Computed values

Task: estimate the HSEsol result for TiNb$_{3}$C$_{3}$(11$\bar{2}$0) surface (R3m) (7.7 Å thick) (remark: doubtful: the k-mesh, or the interpolation on it, may be too coarse).
Answer: DOS near E$_{F}$ (about ±0.2 eV) 0.421 states/eV per atom

Q: What does HSE12s give for CuZn$_{8}$(110) surface (I4/mmm) (11.4 Å thick) (remark: doubtful)?
A: The DOS near E$_{F}$ (about ±0.2 eV) is 0.282 states/eV per atom.

Q: What does r2SCAN+SOC give for V2WRh (P4/mmm)?
A: The DOS near E$_{F}$ (about ±0.2 eV) is 1.075 states/eV per atom.

Q: What does r2SCAN+SOC give for CaRuRhC$_{2}$(100) surface (I$\bar{4}$m2) (14.8 Å thick)?
A: The DOS near E$_{F}$ (about ±0.2 eV) is 0.343 states/eV per atom.